1. α-cristobalite SiO₂ (101) with silanol number α_OH = 4.9 nm⁻² (single silanols), Hf atom (in C2H7HfO3Zn; bonded to 3 O, and to 2 O of the surface) of the adsorbed product of the step Hf-O-H* + ZnEt2 → Hf-O-ZnEt* + C2H6 (earlier: HfCl4 binds at O-H and loses Cl as HCl, then H2O replaces the grafted group's Cl with OH, releasing HCl (three times)), adsorption density 0.61 nm⁻²: PBEsol ΔSCF on r2SCAN+rVV10 geometries (remark: its lab check passed, but had no case like this; its calibration, in a metal, may not carry over; the product may have lower forms; less sure for a transition metal in a compound) Hf 4f7/2 XPS peak position on a binding-energy scale zeroed at the adsorbate-free surface's vacuum level and calibrated with one measured line 22.25 eV
2. wurtzite Al0.67Sc0.33N with As on 2.08% of the anion sites, stress-free, one quasi-random Al32Sc16N47As cell, single domain: DFT-PBEsol (remark: the same calculation in r2SCAN+rVV10 missed its lab check) piezoelectric strain coefficient d33 24.4 pm/V, piezoelectric strain coefficient d31 -8.7 pm/V, piezoelectric strain coefficient d15 -2.7 pm/V, effective d33,f of a film clamped by its substrate, along c 13.11 pm/V
3. Y on the Hf sublattice paired with a missing O atom at the 180° ferroelectric domain wall on (010) in polar orthorhombic (Pca2₁) Hf₀.₅Zr₀.₅O₂, tetragonal displacement pattern kept, polar layers unshifted, cations ordered on alternate (001) planes, +1 charge state, defect at (x, y, z) = (0, 0, 0) and (0.25, -0.25, 0.25) of the nonpolar parent cell, 3-fold O site, areal defect density 1/(53 Å²) on the wall: LDA on r2SCAN+rVV10 geometries (remark: not checked against measurements; uncorrected for its images' field, which can attract the wall) unsigned energy difference of the defect between the two domains 0.111 eV
4. a rearranged form of hydroxylated hexagonal La2O3(0001), with OH, after adsorbing 1.7 HCl per nm², 1.20 nm² cell: r2SCAN+rVV10 (remark: a rebuilt layer, which a real surface needn't reach; from a provisional projection) mean Cl-La ICOHP for added chlorine bonded to 2 La -2.17 eV, avg. Cl-La bond order from ICOBI, added Cl on 2 La 0.35
5. isolated neutral Mg–Mn atom pair, lab energies for Mg on stationary Mn, classical scattering off the repulsive wall of the lowest electronic state found: scalar-relativistic r2SCAN (remark: not checked against measurements) nuclear stopping cross section at 144 eV 181 eV Å², nuclear stopping cross section at 433 eV 302 eV Å², nuclear stopping cross section at 1442 eV 456 eV Å², nuclear stopping cross section at 4327 eV 626 eV Å²
6. process TeO(g) + e⁻ → Te(g) + O⁺(g) + 2e⁻: r2SCAN-D4//ωB97X-D3(BJ) (remark: not checked against measurements) thermodynamic threshold energy at 0 K 17.66 eV
7. HfZrO4 (space group P21), B on Hf's site, an ordered alloy, with chemical potentials relative to the elements of 0 eV for B and 0 eV for Hf: r2SCAN with HSE06 band edges (remark: not checked against measurements) ΔE_f(q = +3) with the Fermi energy at the VBM 4.92 eV, ΔE_f(q = +2) with the Fermi energy at the VBM 5.47 eV, ΔE_f(q = +1) with the Fermi energy at the VBM 6.23 eV, ΔE_f(q = -1) with the Fermi energy at the VBM 8.54 eV, energy of defect formation with the Fermi level at the gap centre 5.69 eV
8. (Zn, Zr)-codoped w-Al₀.₇₅Sc₀.₂₅N with Zn on 2.08% and Zr on 2.08% of cation sites, cell and ions relaxed to zero stress, single Al₃₄Sc₁₂ZrZnN₄₈ SQS cell: DFT (LDA) (remark: not checked against measurements) a-axis lattice parameter 3.214 Å, lattice constant c 4.957 Å